First-principles data

compound	system	method	remark	result
amorphous phase of In-Ga-Zn-O with 3:1:1 cation stoichiometry	In atom (bonded to 6 O; 3.49 Å from the defect) at an O vacancy holding one H (charge +1; as H on metal; the missing O was bonded to 1 In and 2 Ga; nearest metals Ga at 1.9 Å, Ga at 2.2 Å, In at 2.8 Å, In at 3.4 Å and In at 3.5 Å)	LAK on r²SCAN geometries	such values missed their lab check, which had only other elements; a learned potential made the glass	¹¹⁵In quadrupolar coupling constant C_Q 160 MHz
amorphous phase of In-Ga-Zn-O with 10:1:1 cation stoichiometry	In atom (bonded to 6 O at 2.12 to 2.22 Å), pristine, quenched model 7	LAK on r²SCAN geometries	such values missed their lab check, which had only other elements; a learned potential made the glass	¹¹⁵In quadrupolar coupling constant C_Q 71 MHz
amorphous oxide of In and Zn in the atomic ratio 2:1	In atom (bonded to 6 O; 3.31 Å from the defect) at an O vacancy (charge 0; the missing O was bonded to 1 In and 3 Zn; nearest metals Zn at 1.9 Å, In at 2.2 Å, Zn at 2.3 Å, Zn at 2.3 Å and In at 3.3 Å)	HSE06 on r²SCAN geometries	such values missed their lab check, which had only other elements; a learned potential made the glass; includes a lasting rearrangement of the glass	¹¹⁵In quadrupolar coupling constant C_Q 185 MHz
amorphous oxide of In and Zn in the atomic ratio 1:3	In atom (with a share of the trapped electrons; neighbours O at 2.15, 2.18, 2.33 and 2.50 Å; H at 2.40 Å; nearest metal Zn at 2.94 Å; 1.75 Å from the defect) at an O vacancy holding one H (charge -1; as H on metal; the missing O was bonded to 1 In and 3 Zn; nearest metals In at 1.7 Å, Zn at 1.9 Å, Zn at 2.0 Å, Zn at 2.2 Å and Zn at 3.1 Å)	HSE06 on r²SCAN geometries	such values missed their lab check, which had only other elements; a learned potential made the glass; it may ionize in a larger cell; metals trap two of the electrons, and in HSE06 such forms are almost never as stable as charge +1	¹¹⁵In quadrupolar coupling constant C_Q -302 MHz; quadrupole asymmetry parameter η 0.52
amorphous phase of In-Ga-Zn-O with 2:1:1 cation stoichiometry	In atom (bonded to 5 O; 2.61 Å from the defect) at an O vacancy with one H 2.6 Å away (charge -1; as H on metal; the missing O was bonded to 3 In; the metals nearest to the vacant site are In at 1.7 Å, In at 1.8 Å, In at 2.3 Å, In at 3.1 Å and Ga at 3.4 Å)	r2SCAN	such values missed their lab check, which had only other elements; a learned potential made the glass; it may ionize in a larger cell; metals trap two of the electrons, and in HSE06 such forms are almost never as stable as charge +1	¹¹⁵In quadrupolar coupling constant C_Q -243 MHz; quadrupole asymmetry parameter η 0.57
amorphous phase of In-Ga-Zn-O with 2:3:1 cation stoichiometry	In atom (with a share of the trapped electrons; neighbours O at 2.18, 2.21, 2.22 and 2.22 Å; H at 2.14 Å; nearest metal Ga at 2.60 Å; 1.55 Å from the defect) at an O vacancy holding one H (charge -1; as H on metal; the missing O was bonded to 1 In, 2 Ga and 1 Zn; nearest metals In at 1.6 Å, Ga at 2.0 Å, Ga at 2.1 Å, Zn at 2.7 Å and Ga at 3.5 Å)	HSE06 on r²SCAN geometries	such values missed their lab check, which had only other elements; a learned potential made the glass; it may ionize in a larger cell; metals trap two of the electrons, and in HSE06 such forms are almost never as stable as charge +1	¹¹⁵In quadrupolar coupling constant C_Q -252 MHz; quadrupole asymmetry parameter η 0.54
amorphous oxide of In and Zn in the atomic ratio 5:1	In atom (bonded to 5 O; 3.49 Å from the defect) at an O vacancy holding two H (charge +2; as one H on metal and a hydroxyl; the missing O was bonded to 3 In; nearest metals In at 2.0 Å, In at 2.3 Å, In at 2.7 Å, Zn at 2.8 Å and In at 3.5 Å)	LAK on r²SCAN geometries	such values missed their lab check, which had only other elements; a learned potential made the glass	¹¹⁵In quadrupolar coupling constant C_Q -114 MHz
amorphous phase of In-Ga-Zn-O with 3:2:1 cation stoichiometry	In atom (bonded to 5 O; to 6 O without the defect; 2.43 Å from the defect) at an O vacancy holding one H (charge -1; as H on metal; the missing O was bonded to 2 In, 1 Ga and 1 Zn; nearest metals Ga at 1.9 Å, Zn at 2.1 Å, In at 2.2 Å, In at 2.4 Å and In at 3.6 Å)	r2SCAN	such values missed their lab check, which had only other elements; a learned potential made the glass; it may ionize in a larger cell; metals trap two of the electrons, and in HSE06 such forms are almost never as stable as charge +1; the sign means little, as η is near 1	¹¹⁵In quadrupolar coupling constant C_Q 195 MHz; quadrupole asymmetry parameter η 0.94
amorphous oxide of In and Ga in the atomic ratio 2:1	In atom (bonded to 4 O; to 5 O without the defect; 2.75 Å from the defect) at two interstitial H from a split H2 (charge 0; as one H on metal and a hydroxyl; the metals nearest to either H are In at 1.8 Å, Ga at 2.6 Å, In at 2.7 Å, In at 2.7 Å and In at 2.8 Å)	LAK on r²SCAN geometries	such values missed their lab check, which had only other elements; a learned potential made the glass	¹¹⁵In quadrupolar coupling constant C_Q -294 MHz
amorphous phase of In-Ga-Zn-O with 5:1:6 cation stoichiometry	In atom (bonded to 5 O; 3.46 Å from the defect) at interstitial H (charge -1; as H on metal; nearest metals Zn at 1.6 Å, In at 2.0 Å, Zn at 2.4 Å, Zn at 2.6 Å and Zn at 3.2 Å)	LAK on r²SCAN geometries	such values missed their lab check, which had only other elements; a learned potential made the glass; usually not the lowest form at this charge; includes a lasting rearrangement of the glass; the sign means little, as η is near 1	¹¹⁵In quadrupolar coupling constant C_Q -148 MHz
amorphous In-Ga-Zn oxide (In:Ga:Zn = 4:1:1)	In atom (with a share of the trapped electrons; neighbours O at 2.17, 2.18, 2.20 and 2.26 Å; H at 2.12 Å; nearest metal In at 2.69 Å; 1.79 Å from the defect) at an O vacancy holding one H (charge -1; as H on metal; the missing O was bonded to 4 In; nearest metals In at 1.8 Å, In at 2.1 Å, In at 2.5 Å, In at 2.5 Å and Ga at 3.4 Å)	LAK on r²SCAN geometries	such values missed their lab check, which had only other elements; a learned potential made the glass; it may ionize in a larger cell; metals trap two of the electrons, and in HSE06 such forms are almost never as stable as charge +1	¹¹⁵In quadrupolar coupling constant C_Q -200 MHz; quadrupole asymmetry parameter η 0.15
amorphous oxide of In and Zn in the atomic ratio 1:1	In atom (bonded to 6 O; 3.81 Å from the defect) at an O vacancy with one H 4.2 Å away (charge +1; as H on metal; the missing O was bonded to 3 In and 1 Zn; the metals nearest to the vacant site are In at 2.0 Å, In at 2.3 Å, In at 2.5 Å, Zn at 2.6 Å and Zn at 2.6 Å)	HSE06 on r²SCAN geometries	such values missed their lab check, which had only other elements; a learned potential made the glass	¹¹⁵In quadrupolar coupling constant C_Q -100 MHz